Computed values

[r2SCAN+rVV10] LaCl3(10-10), reaction La(CH3)3* → La vacancy + La(CH3)3(g) at a top La atom (originally bonded to 8 Cl), 1.96 nm² supercell (remark: not checked against measurements): E_des(etch product) = 3.89 eV
[PBEsol on HSE06 geometries] rutile TiO2 (space group P42/mnm), F on O's site, charge 0, spin 1/2, about Cs symmetry, nucleus: Ti with 6 O at 1.91 to 2.03 Å, 3.54 Å from the atom with the most spin (remark: hardly checked against measurements for such a metal; much of the isotropic part may be the PAW potential's error; the orbital term is left out, and may be large): isotropic hyperfine parameter a for ⁴⁷Ti = -1.41 MHz
[HSE06 on r2SCAN geometries] amorphous indium-zinc oxide (1:3 In:Zn), O atom (bonded to 1 In and 3 Zn; 2.93 Å from the defect) at an O vacancy holding one H (charge -1; as H on metal; the missing O was bonded to 1 In and 3 Zn; nearest metals Zn at 1.5 Å, Zn at 1.8 Å, In at 2.0 Å, Zn at 2.5 Å and Zn at 3.1 Å) (remark: such values missed their lab check; a learned potential made the glass; it may ionize in a larger cell; metals trap two of the electrons, and in HSE06 such forms are almost never as stable as charge +1): ¹⁷O QCC (C_Q) = -1.23 MHz
[rev-vdW-DF2] Co(CH3NC(CH3)NCH2)(Me-amd) adsorbed on Co(0001), Me-amd: N,N'-dimethylacetamidinate: Bader charge on the adsorbate (net) = -0.89 e, ΔΦ_ads at an area of 1.33 nm² per adsorbate = -1.49 eV, harmonic ν_max of the adsorbate = 3035 cm⁻¹
[r2SCAN ΔSCF] non-crystalline In–Ga–Zn oxide with [In]:[Ga]:[Zn] = 3:1:2, O atom (neighbours Ga at 1.86 Å (which has 4 O), Zn at 1.86 Å (4 O), In at 2.18 Å (6 O)), non-defective cell, melt-quench realization 6 (remark: not checked against measurements; a learned potential made the glass): O 1s XPS binding energy shift vs. the mean over O atoms in the defect-free film = 0.04 eV
[harmonic transition-state theory on optB88-vdW//rev-vdW-DF2] the reaction Al(CH3)F* → AlF* + CH3* on Al/Rh-terminated RhAl(110) (remark: the same calculation in rev-vdW-DF2 missed its lab check on barriers): decadic logarithm of the forward rate coefficient in s⁻¹ at 200 °C = 4.7, decadic logarithm of the forward rate coefficient in s⁻¹ at 300 °C = 6.1, decadic logarithm of the forward rate coefficient in s⁻¹ at 400 °C = 7.1, lg(k_rev/s⁻¹) at 300 °C, site-normalised, unit coverages = 9.0
[r2SCAN meta-GGA] HfZrO4 (space group Pc), cobalt replacing hafnium (Co_{Hf}), net spin moment: 4 μB for charge +1, 5 μB for charge 0, metastable defect configuration for charge +1 (remark: the same atoms are lower as another defect; may be a broken-symmetry spin state; a lower electronic state was found; the spin is unsure; such barriers missed their lab check, and real ones can be far lower): ΔE_b for electron capture, q = +1 (classical, from potential energy curves along the configuration coordinate) = 2.38 eV
[harmonic transition-state theory on RPBE//rev-vdW-DF2] splitting of adsorbed cyclo[C(CH2CH3)(SiI)CHCHCHCH] into surface-bound ethylcyclopentadienyl and SiI on the nickel-terminated (100) face of δ-phase Ni2Si (lattice constants b < a < c) (remark: a bond is so stretched that an adsorbate may be little more than its pieces; only an estimate, as no saddle converged): lg(k_rev/s⁻¹) at 300 °C, site-normalised, unit coverages = 3.5
[transition-state theory on optB88-vdW//r2SCAN+rVV10] hydroxylated monoclinic ZrO2 (-111) surface with a bridging OH density of 4.5 nm⁻², reaction O-[C4H12NSi]* + Ru(EtCp)2 → O-Ru(EtCp)* + [C4H12NSi]EtCp* (Ru(EtCp)2 = bis(ethylcyclopentadienyl)ruthenium) at a full inhibitor layer of bis(dimethylamino)dimethylsilane (bound by SiMe2(NMe2)2 + H* → SiC4H12N* + C2H7N; 2.3 per nm²), less one molecule per cell,, lateral cell area 1.33 nm², under 10 Pa of gas (remark: not checked against measurements; from a constrained structure, not a true saddle; the final products' energy is unknown; with estimated vibrations): log10 of the net rate per site in s⁻¹ at 150 °C, ignoring competing reactions = -66.8, log10 of the net rate per site in s⁻¹ at 250 °C, ignoring competing reactions = -53.3, log10 of the net rate per site in s⁻¹ at 350 °C, ignoring competing reactions = -45.1
[B3LYP-D4/C-PCM] second transition state in the aqueous cleavage of the Hf-N bond of Hf(OH)3-NH2 (a cluster model of the oxidised surface of a nitride of Hf) by H2O2 (keeping its O-O bond), 3 further explicit waters, etchant at 1 mol/L, a path on which the metal first binds the new group; at this point: 2 H transfers: r(Hf–N_leaving) = 2.389 Å, absolute value of the imaginary frequency = 1079 cm⁻¹
[ωB97M-V with measured sublimation enthalpies] reaction Ir(Me-amd)(CO)2(g) → Ir(s) + CH3CHNCH3(g) + HCN(g) + 2 CO(g) + 1/2 H2(g), Me-amd: N,N'-dimethylacetamidinate (remark: this method missed its lab check): enthalpy of reaction at 298 K = 1.97 eV
[HSE06 on r2SCAN geometries] non-crystalline In–Ga–Zn oxide with [In]:[Ga]:[Zn] = 4:1:1, O atom (bonded to 2 In and 2 Ga; 3.64 Å from the defect) at an O vacancy (charge +2; the missing O was bonded to 3 In and 1 Zn; nearest metals In at 2.4 Å, In at 2.4 Å, In at 2.5 Å, Zn at 2.5 Å and Zn at 3.2 Å) (remark: such values missed their lab check; a learned potential made the glass): ¹⁷O QCC (C_Q) = 3.70 MHz
[r2SCAN+rVV10] bare TiN(100), inhibitor layer of ethanethiol (bound by EtSH → C2H5S* + ½ H2), 1.78 nm² cell (remark: this method missed its lab check on layers' densities and losses): reaction energy per newly adsorbed molecule as the surface density rises from 0 to 0.6 molecules/nm² = -1.40 eV, reaction energy per newly adsorbed molecule as the surface density rises from 0.6 to 1.1 molecules/nm² = -1.40 eV, reaction energy per newly adsorbed molecule as the surface density rises from 1.1 to 1.7 molecules/nm² = -1.41 eV, reaction energy per newly adsorbed molecule as the surface density rises from 1.7 to 2.2 molecules/nm² = -1.38 eV, reaction energy per newly adsorbed molecule as the surface density rises from 2.2 to 3.4 molecules/nm² = -1.34 eV, reaction energy per newly adsorbed molecule as the surface density rises from 3.4 to 3.9 molecules/nm² = -1.29 eV
[DD-r2SCAN] zinc-blende SiGe (space group F-43m), vacancy of Si next to a vacancy of Si, an ordered alloy, net spin 1 μB at charge +1 and 0 μB at charge 0 (remark: the same atoms are lower as another defect; it has rearranged away from the named sites; the spin is unsure; may be a broken-symmetry spin state): (+/0) thermodynamic transition level above the valence band edge = 0.05 eV, donor ionization energy (+/0) = 1.05 eV
[HSE06 hybrid DFT] monoclinic HfO2, molybdenum replacing hafnium (Mo_{Hf}), spin magnetic moments of 1 and 2 μB in charge states +1 and 0, respectively (remark: the host also self-traps holes; such values missed their lab check): emission linewidth at 0 K for hole capture by the 0 charge state = 0.52 eV
[rev-vdW-DF2] 180°-twisted PtS2 bilayer shifted halfway from AbC AcB to AbC BaC stacking, strain: +2% biaxial, stacking order: bottom → top, anions: uppercase (remark: not checked against measurements; sensitive to the choice of valence shells): total energy minus that of the AbC AcB-stacked structure = 27.53 meV per unit cell, interlayer gap Δz between the interfacial atomic planes = 2.881 Å
[LAK] LuCoGa5 (space group P4/mmm), r2SCAN-relaxed structure: mean Fermi velocity v_F = 7.88 ×10⁵ m/s
[r2SCAN meta-GGA] beta-Si3N4 (space group P63/m), O on N's site next to Si on N's site, charge -1, C1 symmetry, atom: the defect's O, with 2 Si as neighbours: ∠(Si–O–Si) = 139 °
[r2SCAN+rVV10] B1-MgO/B1-BeO (110) superlattice, stress-free Pm phase, 5/1 periodicity in cation planes (remark: not checked against measurements): proportion of the valence band edge derived from oxygen states = 0.98, proportion of the conduction band edge derived from oxygen states = 0.51, proportion of the conduction band edge derived from magnesium states = 0.37, proportion of the conduction band edge derived from beryllium states = 0.12
[transition-state theory on rev-vdW-DF2//r2SCAN+rVV10] a-Ta2O5 slab with 4.7 surface OH per nm², reaction [C5H7O2]* + Ru(EtCp)2 → EtCp* + [C5H7O2]Ru(EtCp)* (Ru(EtCp)2 = bis(ethylcyclopentadienyl)ruthenium) at a full inhibitor layer of acetylacetone (enol) (bound by Hacac + OH* → C5H7O2* + H2O; 3.1 per nm²), lateral cell area 1.27 nm², under 10 Pa of gas (remark: not checked against measurements; a higher saddle may lie on the way; crowded by its periodic images; from a constrained structure, not a true saddle; one patch of a glass that a learned potential made; the constraint may raise the top; the slab has a lower form; with estimated vibrations): log10 of the rate constant from the adsorbed state in s⁻¹ at 250 °C = -30.2
[scalar-relativistic r2SCAN] free pair of neutral potassium and gold atoms, spin treatment: unrestricted, state: lowest found: difference between the numbers of majority- and minority-spin electrons at 0.7 Å = 0.00, difference between the numbers of majority- and minority-spin electrons at 0.8 Å = 0.00, difference between the numbers of majority- and minority-spin electrons at 0.9 Å = 0.00, difference between the numbers of majority- and minority-spin electrons at 1 Å = 0.00, difference between the numbers of majority- and minority-spin electrons at 1.1 Å = 0.00, difference between the numbers of majority- and minority-spin electrons at 1.2 Å = 0.00
[a collision-limit estimate on r2SCAN-D4//PBE0-D3(BJ) with Lindemann falloff] the gas-phase reaction SiH3N(C(CH3)(NCH3))(CH3) → SiH3NC(CH3)(NCH3) + CH3 (remark: not checked against measurements; a species has a lower, rearranged form): log10 of the upper limit to the rate constant in s⁻¹ at 300 °C in 100 Pa of N2 = -8.6
[transition-state theory on rev-vdW-DF2//r2SCAN+rVV10] clean (110) facet of W, reaction [C2H5O]* + HfCp(NMe2)3 → NMe2* + [C2H5O]Hf(C5H5)(NMe2)2 (HfCp(NMe2)3 = (cyclopentadienyl)tris(dimethylamido)hafnium) at a full inhibitor layer of ethanol (bound by EtOH → C2H5O* + ½ H2; 6.7 per nm²), lateral cell area 1.48 nm², under 10 Pa of gas (remark: not checked against measurements; an inhibitor lifts off the surface, over an unknown barrier; from a constrained structure, not a true saddle; the final products' energy is unknown; with estimated vibrations): log10 of the net rate per site in s⁻¹ at 150 °C, ignoring competing reactions = -56.6, log10 of the net rate per site in s⁻¹ at 250 °C, ignoring competing reactions = -47.1, log10 of the net rate per site in s⁻¹ at 350 °C, ignoring competing reactions = -40.7
[r2SCAN + transition-state theory with r2SCAN vibrations] Cu3Al (space group Pmmn), Cu-rich by 0.2 at.%, lattice parameter a smaller than b (remark: this method missed its lab check on diffusion in compounds; leaves out a mechanism that could be faster; a lower path may exist): E_a of the formula-unit net-transport diffusivity (not tracer) at 300 °C, ∥ b = 2.45 eV, log10 D_b of whole formula units (D_b in cm²/s, net transport along b, not tracer) at 100 °C = -31.0, log10 D_b of whole formula units (D_b in cm²/s, net transport along b, not tracer) at 300 °C = -20.7, log10 D_b of whole formula units (D_b in cm²/s, net transport along b, not tracer) at 400 °C = -17.5, D_0 for net transport of whole formula units (not tracer), ∥ b = 7 cm²/s, pressure-derived activation volume V_a of the formula-unit mass-transport diffusivity (non-tracer), along [010] = 0.94 atomic volumes